Within HSEsol, vacancy-ordered double perovskite Cs2TiCl6 is found to have a theoretical smallest direct gap of 3.66 eV, a density of 3.25 g cm⁻³ and an energy relative to the most stable decomposition products of -67 meV per atom. Experimentally, it has a density of 3.28 g/cm³ (298 K).
Within HSE06+D3, KTh2S4Cl (space group I4/mcm) is found to have a theoretical smallest direct gap of 2.30 eV and a density of 5.61 g cm⁻³.